Simulation summary

| compound | symmetry | case | theory | remark | energy of the antiparallel-moment state relative to this magnetic state [eV] |
|---|---|---|---|---|---|
| Rh | No. 225 | pair of Mn atoms, each substituting for Rh,, 108 sites, pair separation 3.78 Å, site-to-site distance 3.81 Å, 4 host atoms adjacent to both, ferromagnetic (parallel) spins | r2SCAN | not checked against measurements; this functional magnetizes the host in some of these cells, perhaps spuriously | 0.018 |